{"formula": "Ba1 Se6 Sn2 Sr1", "sg": "Imm2", "xc": "r²SCAN", "energy of formation [eV per atom]": -1.07}
{"formula": "AuCuSn2", "sg": "P3m1", "xc": "PBE", "density of states within about 0.4 eV of the Fermi level [states/eV per atom]": 0.349}
{"formula": "MnFePt6", "sg": "P4/mmm", "xc": "BLYP", "density of states within about 0.2 eV of the Fermi level [states/eV per atom]": 0.849, "spin polarisation near the Fermi level [%]": 0.95, "largest spin moment on one atom [μB]": 3.929}
{"formula": "8H-SiC", "sg": "P63mc", "case": "+0.8% biaxial strain in the (0001) plane", "xc": "GFN1-xTB (tight binding)", "calculated band gap [eV]": 2.16, "experiment": "unstrained SiC (8H, P63mc): band gap 2.86 eV (indirect, exciton gap)"}